Calculated properties

* PdGaF6(010) slab [P-1, #2], 7.5 Å slab: DFT (PBEsol) electron work function 8.92 eV
* MgRh2Si(001) slab [Cmcm, #63], 7.0 Å slab: r2SCAN+rVV10 electron work function 3.99 eV
* Hf4TiN5(100) slab [I4/m, #87], 14.1 Å slab: r2SCAN meta-GGA electron work function 2.31 eV
* UOS(100) slab [P4/nmm, #129], 3.7 Å slab: PBEsol+SOC (remark: doubtful) electron work function 4.31 eV
* TiIrCoAl [P4mm], (110) surface, 8.5 Å film: HSE06 hybrid DFT electron work function 4.79 eV
* CaMgCu(10-10) slab [P-62m, #189], 13.0 Å slab: HSE06 hybrid DFT electron work function 2.89 eV
* CrP2, (100) film, about 7 Å thick: WC electron work function 4.68 eV
* LiVF4(100) slab [Cmmm, #65], 9.6 Å slab: PBEsol+SOC electron work function 6.85 eV
* AgCu3 [Imma], (001) surface, 14.8 Å film: optPBE-vdW electron work function 4.70 eV
* Pt3In(0001) slab [P63/mmc, #194], 9.2 Å slab: HSE06 hybrid DFT electron work function 5.23 eV
* Mg2Au3Ag4 [C2/m], (100) surface, 8.7 Å film: DFT-LDA electron work function 4.33 eV
* Mn2Rh3Sb(10-10) slab [P-3m1, #164], 15.0 Å slab: r2SCAN meta-GGA electron work function 4.19 eV
* Sc2Ni2Zn(010) slab [Immm, #71], 5.1 Å slab: r2SCAN meta-GGA electron work function 3.87 eV
* HfTi3Bi2P2(11-20) slab [P3m1, #156], 3.7 Å slab: r2SCAN+D3(BJ)+SOC electron work function 4.56 eV
* Y6AlTe2(10-10) slab [P-62m, #189], 14.2 Å slab: DFT (PBEsol) electron work function 3.17 eV
* RuPt [P-6m2], (11-20) surface, 4.1 Å film: rMS-RPBEl electron work function 4.91 eV
* Y2Mo2Ge2C, film, in (100) orientation,, ca. 9 Å thick, in the ordered crystal's own setting, outermost Mo sites occupied by W: DFT-LDA electron work function 3.92 eV
* Sc5PdNi4 [P4/mmm], (110) surface, 4.5 Å film: r2SCAN+rVV10 electron work function 3.35 eV
* TiNb7(100) slab [I4/mmm, #139], 11.5 Å slab: r2SCAN meta-GGA electron work function 4.58 eV
* TiVMoCo(110) slab [F-43m, #216], 4.2 Å slab: HISS electron work function 4.23 eV
* Fe5PtPdNi3(010) slab [Amm2, #38], 7.2 Å slab: r2SCAN meta-GGA electron work function 4.63 eV
* 6R-CaSi2(11-20) slab, 7.7 Å slab: r2SCAN meta-GGA (remark: doubtful) electron work function 3.59 eV
* BaAuSn(11-20) slab [P-6m2, #187], 4.9 Å slab: DFT (PBEsol) electron work function 3.37 eV
* Ca6O5F(010) slab [C2/m, #12], 5.1 Å slab: AM05 electron work function 1.23 eV
* Nb4W5(100) slab [I4/mmm, #139], 14.4 Å slab: DFT-LDA electron work function 3.65 eV
* Ti2Pd2Sn(10-11) slab [R-3m, #166], 11.1 Å slab: r2SCAN meta-GGA electron work function 3.93 eV
* Pt5B2(110) slab [C2/c, #15], 9.0 Å slab: HSE06 hybrid DFT electron work function 5.13 eV
* Ca3PtAl3Sn2, (10-10) film, about 12 Å thick (on the ordered crystal's own axes): mBEEF electron work function 3.41 eV
* Pt7ZnSi2(100) slab [I4/mmm, #139], 3.9 Å slab: DFT (PBEsol) electron work function 5.26 eV
* Au3In3Sn2(110) slab [Pmm2, #25], 9.5 Å slab: DFT (PBEsol) electron work function 4.40 eV
* AuAgIn [I4mm], (110) surface, 12.6 Å film: MVS electron work function 4.39 eV
* Nb4GeC2Sb(11-20) slab [P-6m2, #187], 8.2 Å slab: r2SCAN meta-GGA electron work function 4.01 eV